Calculated properties

Crystal & Space group & Case & Method & Result & measured \\
\hline
monoclinic Ga2Al4N3As3 & Cm, no. 8 & - & LAK & calculated E_gap 0.00 eV & - \\
MoO3-II & - & -1.5% biaxial strain in the (001) plane, other dimensions held & HSE06 hybrid DFT & calculated E_gap 2.98 eV & unstrained MoO3 (α): band gap 3.0 eV (approximate, reported values vary from 2.7 to 3.2 eV) \\
Ag2NiAu & P4/mmm & at 1.5 GPa & DFT-LDA & Fermi velocity averaged over the Fermi surface 4.932 10⁵ m/s & - \\
KAlSe2 & C2/c & - & vdW-DF-C09 & calculated E_gap 2.84 eV & - \\